r2SCAN+rVV10 run on EtI adsorbed on α-cristobalite SiO2(101) with 2.4 OSiMe3 and 2.4 OH per nm², associative (non-dissociative) adsorption at 0.61 nm⁻² (remark: one of several forms of this termination) finished: shortest nonbonded distance from adsorbate I to surface H = 3.12 Å, largest change in I-C bond length on adsorption = 0.009 Å, largest change in C-H bond length on adsorption = 0.005 Å, largest change in C-C bond length on adsorption = -0.002 Å
ωB97M-V without VV10//ωB97X-D3(BJ) run on gaseous BH2(CO), name: carbonyldihydridoboron (remark: not checked against measurements) finished: mean static electronic polarizability = 4.93 Å³
DD-RSH-CAM run on cassiterite (tin dioxide), yttrium on the tin site (remark: a lower state may be missing; a further charge may be stable; this method missed its lab check) finished: lowest stable charge = -1 e
r2SCAN+rVV10//rev-vdW-DF2 run on AlHCl adsorbed on W(110) (remark: the same calculation in rev-vdW-DF2 missed its lab check) finished: formation energy (against Al(s) and HCl(g)) = -3.30 eV
harmonic transition-state theory on r2SCAN+rVV10//rev-vdW-DF2 run on loss of one N atom from adsorbed NBN to the Ir(211) surface, leaving BN* and N* (remark: the same calculation in rev-vdW-DF2 missed its lab check on barriers; the barrier may be too low, as DFT didn't follow the whole path) finished: log10 of the forward rate constant in s⁻¹ (200 °C) = 7.4, log10 of the forward rate constant in s⁻¹ (300 °C) = 8.3, log10 of the forward rate constant in s⁻¹ (400 °C) = 9.0, log10 of the backward rate constant in s⁻¹ (300 °C, per site at unit coverages) = -1.7
BEEF-vdW on rescaled rev-vdW-DF2 geometries run on Sb replacing one Ni atom in the topmost atomic layer of the Ni-terminated (100) surface of δ-Ni₂Si, b < a < c setting (remark: the same calculation in rev-vdW-DF2 missed its lab check on pure metals; reference state: run without spin, though it may be magnetic) finished: segregation energy (from the like site 4.4 Å deep, negative if this site is favored) = -4.10 eV
transition-state theory with Eckart tunneling on PBE0-D3(BJ)//ωB97X-D3(BJ) run on gas-phase abstraction Ru(dmpd)2 + H → Ru(CH3C(CH2)CHC(CH2)CH2)(dmpd) + H2, dmpd: 2,4-dimethylpentadienyl (remark: not checked against measurements) finished: log10 of the rate constant in cm³ molecule⁻¹ s⁻¹ (100 °C, high-pressure limit) = -13.2, log10 of the rate constant in cm³ molecule⁻¹ s⁻¹ (200 °C, high-pressure limit) = -12.7, log10 of the rate constant in cm³ molecule⁻¹ s⁻¹ (300 °C, high-pressure limit) = -12.4, log10 of the rate constant in cm³ molecule⁻¹ s⁻¹ (400 °C, high-pressure limit) = -12.1
RPBE//rev-vdW-DF2 run on reaction Ti(N(CH3)2)2(NH3)Cl* → Ti(N(CH3)2)2Cl* + NH3* on N/Ti-terminated TiN(100) (remark: this method puts whole depositions too far uphill) finished: reaction energy (each species adsorbed separately) = 0.02 eV
HSE06 hybrid DFT run on interstitial C near SiO₂ on the (0001) and (000-1) faces of 4H-SiC, 2.1 Å into the amorphous SiO2 from interface 1, the Si face, (0001), of 4H-SiC against SiO2, bonded to 1 O at charge +2, bonded to 1 H + 1 O + 1 Si at charge -1, Fermi level at the VBM of 4H-SiC, against graphite (remark: one site in one model; the defect moves or rebonds away from this site; its depth differs with its charge; not checked against measurements) finished: formation energy (charge +2) = 0.92 eV
r2SCAN+rVV10 run on clean Ru(0001), reaction HfCl4 → HfCl3* + Cl* at a full inhibitor layer of HCOOH (bound by HCOOH → CHO2* + ½ H2; 7.6 per nm²), 1.57 nm² supercell (remark: not checked against measurements; the inhibitors move aside, over an unknown barrier) finished: reaction energy (from the separated reactants to the adsorbed products) = -0.50 eV
HSE06 hybrid DFT run on monoclinic hafnia (P2₁/c), interstitial oxygen, charge +1, spin 1/2, about C1 symmetry, nucleus: Hf with 8 O at 2.08 to 2.28 Å, 2.17 Å from the atom with the most spin (remark: the isotropic part lacks core polarization) finished: principal ¹⁷⁷Hf hyperfine value (smallest in size) = -15.9 MHz, principal ¹⁷⁷Hf hyperfine value (middle in size) = -16.6 MHz, principal ¹⁷⁷Hf hyperfine value (largest in size) = -17.6 MHz
DD-PBE0 on HSE06 geometries run on 4H-silicon carbide (P6₃mc), interstitial carbon adjacent to a hydrogen interstitial defect, 4H polytype, charge 0, spin 1/2, about Cs symmetry, nucleus: C with 4 Si at 1.85 to 1.91 Å, 2.75 Å from the atom with the most spin, mean of 2 alike finished: isotropic ¹³C hyperfine coupling a = 29.5 MHz, axial ¹³C hyperfine coupling b (A∥ = a + 2b) = 2.94 MHz, net spin on the atom (in its Voronoi cell) = 0.030 electrons
ωB97M-V//ωB97X-D3(BJ) run on gas-phase dissociation TiMeF3⁺ → TiF3 + CH3⁺ (remark: not checked against measurements) finished: dissociation energy at 0 K = 1.80 eV
r2SCAN+rVV10 run on β-Si3N4(0001) with 6.0 F and 6.0 NH per nm², C atom (in C4H10AlO; bonded to H, O and 2 C) of reacted AlMe2(OiPr) (split into C4H10AlFO (with F from the slab, on F) and CH3 (on Si)), adsorption density 0.67 nm⁻² (remark: other products may be lower) finished: bond length C-H = 1.10 Å, bond length C-O = 1.42 Å, bond length C-C = 1.52 Å, height above the adsorbate-free surface's top heavy atom = 2.9 Å
RPBE//rev-vdW-DF2 run on CH₂CHCH₂* → CH₂CHCH* + H* on Al/Ir-terminated IrAl(110) finished: activation barrier from the adsorbed reactant = 0.93 eV
PBE0-D3(BJ)//ωB97X-D3(BJ) run on the gas-phase dissociative ionization e⁻ + W(C6H6)(CO)3 → W(C6H6)(CO)2⁺ + CO + 2 e⁻ (remark: not checked against measurements) finished: thermochemical threshold energy at 0 K = 9.64 eV
r2SCAN meta-GGA run on amorphous oxide with a metal composition of In:Ga:Zn = 1:3:2, O atom (bonded to 1 In and 2 Ga; 2.25 Å from the defect) at an O vacancy (charge +2; the missing O was bonded to 1 In and 2 Ga; nearest metals Ga at 2.2 Å, In at 2.6 Å, Ga at 3.0 Å, Zn at 3.4 Å and In at 3.5 Å) (remark: such values missed their lab check; a learned potential made the glass; includes a lasting rearrangement of the glass; the sign means little, as η is near 1) finished: quadrupole coupling C_Q of ¹⁷O = 4.55 MHz, field-gradient asymmetry η = 0.91
r2SCAN-D4/SMD//B3LYP-D4 with no outer waters run on aqueous conversion of [CuF(H2O)5]⁺ (octahedral, doublet) to [CuF(H2O)3]⁺ (square planar, doublet), H₂O(l) used to balance the equation (remark: not checked against measurements) finished: standard Gibbs energy change at 25 °C = 14.2 kJ/mol
RPBE//rev-vdW-DF2 run on reaction of adsorbed H₂O with adsorbed Cl to form adsorbed HCl and adsorbed OH on the Si-terminated (110) facet of Mo₃Si (remark: not checked against measurements) finished: reaction energy (each species adsorbed separately) = 0.47 eV
r2SCAN-D4//ωB97X-D3(BJ) run on gaseous NbO(OH), name: hydroxooxoniobium (remark: the singlet is spin-contaminated, so the true gap is probably about twice this) finished: electronic energy of the singlet relative to the triplet = 0.18 eV
RPBE run on Rh self-diffusion along the coherent interface of Rh(111) with Ru(0001), coincidence lattice with 1:1 surface cells, θ = 0°, ε(Ru) = -0.6%, -0.6% (remark: the same calculation in r2SCAN missed its lab check; an idealized interface) finished: formation energy of the Rh vacancy = 1.68 eV, formation energy of the Rh self-interstitial = 5.83 eV
r2SCAN-D4/SMD//B3LYP-D4 with no outer waters run on aqueous conversion of [Hf(OH)3(H2O)4]⁺ (pentagonal bipyramidal, singlet) to [Hf(OH)3(H2O)3]⁺ (octahedral, singlet), H₂O(l) used to balance the equation (remark: not checked against measurements) finished: standard Gibbs energy change at 25 °C = -16.5 kJ/mol
r2SCAN+rVV10 run on clean Si0.5Ge0.5(001)-2×1, strained to the lattice of Si (−2.0%), reaction PH3(g) → PH2* + H* (dissociative adsorption) at the two atoms of one dimer (bare Ge and bare Ge), 2.36 nm² cell (remark: not checked against measurements; one random arrangement of the alloy; the adsorbed state is at another site) finished: adsorption energy before reaction (negative if bound) = -1.34 eV
rev-vdW-DF2 run on (2×1)-reconstructed Si(100) surface with each dimer capped by one NH₂ and one H and all NH₂ on the same side of the row, band of the Mo-Cl stretch of Cl bonded to Mo (mixed with the wag of NH2 bonded to Si; 2 modes per cell) at the reacting site after the step N-H* + MoO2Cl2 → N-MoO2Cl* + HCl, cell area 1.2 nm² (remark: the product may have lower forms) finished: mean length of the stretching bonds = 2.287 Å